Computed values

## monoclinic ZrO2 (P21/c), Hf on Zr's site next to Mg on Zr's site, charge -1, spin 1/2, about C1 symmetry, nucleus: Zr with 7 O at 2.05 to 2.26 Å, 4.73 Å from the atom with the most spin
r2SCAN on HSE06 geometries results
remark: this charge is never the stable one; the isotropic part lacks core polarization; in a test radical the isotropic part was over 25% off the all-electron value
⁹¹Zr dipolar hyperfine term T (A∥ = a_iso + 2T): -0.96 MHz

## HfZrO4 (Pc), La on Hf's site next to interstitial H, polar orthorhombic phase, Hf and Zr in alternate (001) planes, charge +1, spin 1/2, about C1 symmetry, nucleus: Zr with 7 O at 2.02 to 2.30 Å, 4.01 Å from the atom with the most spin
r2SCAN on HSE06 geometries results
remark: a lower, rearranged state exists; the isotropic part lacks core polarization; in a test radical the isotropic part was over 25% off the all-electron value
⁹¹Zr dipolar hyperfine term T (A∥ = a_iso + 2T): -5.73 MHz